| Compound | Space group | Case | experiment | Functional | Electron effective mass m* [m_0] |
|---|---|---|---|---|---|
| KLiNb₂O₆ | R3m, No. 160 | (0001) plane strained biaxially by +0.8% | - | DFT (PBEsol) | 1.76 |
| SrO | P4/nmm, No. 129 | - | SrO (Fm-3m): electron mass = 0.77 m_e (polaron, Hall mobility) | PBEsol+D3(BJ) | 0.37 |